Within r2SCAN, from the optical spectrum, Pt<sub>3</sub>Si<sub>2</sub> in #63 is found to have an intraband plasma frequency of 5.60 eV.
Within r2SCAN, from the optical spectrum, Au<sub>8</sub>Cu<sub>2</sub>Li in #12 is found to have an intraband plasma frequency of 7.11 eV.
CoMnB<sub>3</sub> in #63 was studied in r2SCAN, from the optical spectrum, where its intraband plasma frequency equals 2.93 eV.
Within r2SCAN+rVV10, from the optical spectrum, Sr4LaTe5 in I4/mmm is found to have an intraband plasma frequency of 2.04 eV.
Within r2SCAN, from the optical spectrum, Tc<sub>2</sub>MoHf in #225 is found to have an intraband plasma frequency of 3.86 eV.
Within r2SCAN+rVV10, from the optical spectrum, BiSc<sub>2</sub>Se in #194 is found to have an intraband plasma frequency of 3.21 eV.
Within r2SCAN, from the optical spectrum, NiNbB<sub>2</sub> in #62 is found to have an intraband plasma frequency of 2.99 eV.
Within r2SCAN, from the optical spectrum, Ta<sub>8</sub>NiC<sub>4</sub>S<sub>8</sub> in #164 (wavelength: 555, thickness: 200) is found to have an intraband plasma frequency of 2.63 eV.
Within r2SCAN, from the optical spectrum, ErCu₄Ge₂ (erbium copper germanide) in P4₂/mnm, #136 is found to have an intraband plasma frequency of 4.02 eV.
Within r2SCAN, from the optical spectrum, HfScN in #187 is found to have an intraband plasma frequency of 2.45 eV.
NbMo5 in Cmmm was studied in r2SCAN, from the optical spectrum, where its intraband plasma frequency equals 7.48 eV.
Within r2SCAN+rVV10, from the optical spectrum, Al<sub>3</sub>RhLi in #63 is found to have an intraband plasma frequency of 4.92 eV.
Within r2SCAN, from the optical spectrum, Hf<sub>2</sub>AcN<sub>3</sub> in #164 is found to have an intraband plasma frequency of 4.83 eV.
TiScB<sub>4</sub> in #191 was studied in r2SCAN+rVV10, from the optical spectrum, where its intraband plasma frequency equals 5.34 eV.
Within r2SCAN, from the optical spectrum, Al<sub>5</sub>CdO<sub>8</sub> in #216 is found to have an intraband plasma frequency of 3.01 eV.
Within r2SCAN+rVV10, from the optical spectrum, HgPm<sub>4</sub>S<sub>2</sub> in #194 is found to have an intraband plasma frequency of 2.22 eV.